HSE06 run on Ca2Zn2CuAl (Cmcm, orthorhombic) finished: computed band-gap energy = 0.00 eV
MGGAC run on Pb2AsI (R3m, rhombohedral), Sn substitutional on As, 1 of 7 replaced finished: density of states within about 0.4 eV of the Fermi energy = 0.111 states/eV per atom
HSE06 run on CaTeO4 (Pbcn, orthorhombic) finished: computed maximum gap around the Fermi energy = 4.485 eV, computed electronic gap between occupied and empty levels = 4.485 eV
r2SCAN run on BaZnCl4 (Pbcn, orthorhombic), (0 0 1) face, 3.4 Å slab finished: surface energy γ = 0.25 J m⁻²
HSE06 run on Hg2Zn4S3Se3 (P1, triclinic), neutral S self-interstitial, relative to the pure elements, supercell of 24 atoms (remark: doubtful: it includes the strain energy of another functional's geometry) finished: formation enthalpy = 1.79 eV
rigid-ion Morse (force field) run on Ge2SnSiO8 (P-1, triclinic) finished: bulk modulus B = 270 GPa
HSE06 run on ScTlGeBr6 (P312), (11-20) surface, 3.5 Å film finished: computed minimum direct band gap = 3.629 eV
r²SCAN+SOC run on Hf2GaC (R-3m, rhombohedral), (11-20) face, 6.5 Å slab finished: electron work function = 3.33 eV